Simulation summary

Formula	Theory	Result
monoclinic protactinium oxytribromide (10$\bar{1}$)/orthorhombic antimony trisulfide (101)	r2SCAN+rVV10 with HSE06 band edges	ΔE$_v$ (PaOBr$_3$ relative to Sb$_2$S$_3$) -1.89 eV; ΔE$_c$ (PaOBr$_3$ relative to Sb$_2$S$_3$) -0.872 eV
orthorhombic SrCaGe(001)/rhombohedral gallium oxide (01$\bar{1}$2), lattice match 2	r2SCAN+rVV10 with HSE06 band edges	ΔE$_v$ (SrCaGe relative to Ga$_2$O$_3$) 4.76 eV; ΔE$_c$ (SrCaGe relative to Ga$_2$O$_3$) 0.985 eV
orthorhombic calcium titanate (010)/orthorhombic strontium bismuth tantalate (100)	r2SCAN+rVV10 with HSE06 band edges	ΔE$_v$ (CaTiO$_3$ relative to SrBi$_2$Ta$_2$O$_9$) -0.138 eV; ΔE$_c$ (CaTiO$_3$ relative to SrBi$_2$Ta$_2$O$_9$) 0.0532 eV
orthorhombic lead bromide (100)/cubic barium stannate (100)	r2SCAN+rVV10 with HSE06 band edges	ΔE$_v$ (PbBr$_2$ relative to BaSnO$_3$) 0.780 eV; ΔE$_c$ (PbBr$_2$ relative to BaSnO$_3$) 1.71 eV
tetragonal silver tetrafluoroaurate (110)/tetragonal copper gallium diselenide (110)	r2SCAN+rVV10 with HSE06 band edges	ΔE$_v$ (AgAuF$_4$ relative to CuGaSe$_2$) -1.16 eV; ΔE$_c$ (AgAuF$_4$ relative to CuGaSe$_2$) -0.220 eV
half-Heusler lithium zinc phosphide (110)/perovskite yttrium scandate (001)	r2SCAN+rVV10 with HSE06 band edges	ΔE$_v$ (LiZnP relative to YScO$_3$) 2.58 eV; ΔE$_c$ (LiZnP relative to YScO$_3$) -1.87 eV
monoclinic HgCdO$_2$(11$\bar{1}$)/monoclinic strontium metaniobate (011)	r2SCAN+rVV10 with HSE06 band edges	ΔE$_v$ (HgCdO$_2$ relative to SrNb$_2$O$_6$) 0.488 eV; ΔE$_c$ (HgCdO$_2$ relative to SrNb$_2$O$_6$) -2.17 eV
Pnma SrSnO3(001) on F-43m BP(110)	r2SCAN+rVV10 with HSE06 band edges	ΔE$_v$ (SrSnO$_3$ relative to BP) -3.35 eV; ΔE$_c$ (SrSnO$_3$ relative to BP) -1.73 eV